Calculated properties

According to r²SCAN+U, the R-manganese dioxide (001) surface has a surface energy of 0.93 J/m2.
As measured, Cr5Si3 (P63/mcm) has a density of 5.71 g/cm³ (hexagonal, stabilized by C, N or O). At the PBEsol level, Cr5Si3 [P63/mcm] shows a density of 6.13 g/cm³, an energy above competing phases of 121 meV/atom and a states at Fermi level of 0.82 per eV per atom.
According to r²SCAN+rVV10, WSb2F [P3] has a formation energy of -0.78 eV/atom.
According to r2SCAN, Fe4Re7Mo [R3m] has a bulk modulus of 266 GPa.
At the r²SCAN+DMFT at 600 K with a fixed double counting level, BiPb7Pd8CoZr8 [R3m] (double counting: fixed, bands: r2scan, kelvin: 600) shows a magnetic ions' share of the states at the poorer edge of the gap by DMFT, taken as 0 if there is no gap or a wide band sets it of 0.00 %.
Experimentally, AlN (P63mc) has a shear modulus of 131 GPa and a Young's modulus of 320 GPa (ceramic, hot isostatically pressed). At the r2SCAN level, AlN [Fd-3] shows a shear modulus of 55 GPa and a Young's modulus of 141 GPa.
Experiment gives FeF3 (R-3c) a saturation magnetisation of 0.004 T (300 K, weak ferromagnetic moment). Experiment gives FeF3 (pyrochlore, Fd-3m) an ordered moment of 3.32 μB (for Fe, neutron diffraction). At the r²SCAN+U level, FeF3 (iron(III) fluoride) [Cmcm] shows a largest atomic moment of 3.88 μB, a magnetisation of 0.00 T and a lead of parallel spins over the best other order of -84 meV per magnetic atom.
At the r²SCAN+rVV10 level, HgThTe2 [Fm-3m] shows a net magnetic moment of 0.00 μB/atom.
According to r2SCAN, GaIr3Mn4 [Pmmm] has a shear modulus of 84 GPa and a Young's modulus of 217 GPa.
According to HSE06, BeO6 [I-42d] has a theoretical band gap of 3.48 eV.
At the PBEsol level, PtLa2Ge2 [P4_2mc] shows a volume of 23.9 Å³/atom.
According to r2SCAN, NiPd5B [Cm] (remark: the magnetic order is undecided) has a net magnetic moment of 0.00 μB/atom.